- amorphous SiO2 surface bearing 4.1 OH per square nanometre, etch step (*O)3SiF + HF(g) + H2O(g) → (*O)2SiF2 + *OH + H2O(g) (HF breaking the Si-O back bond, with H2O as the proton's relay), at a site where one Si atom starts bonded to F at 1.58, O at 1.60, O at 1.61, O at 1.63 Å, 1.45 nm² cell: r2SCAN+rVV10 (remark: one patch of a glass that a learned potential made; one site of one small amorphous model; the reference surface relaxed to a lower form; the surface is metastable, as it has a lower form) TS Bader partial charge on the reacting Si atom 3.37 e, TS Bader partial charge on the reacting F atom -0.84 e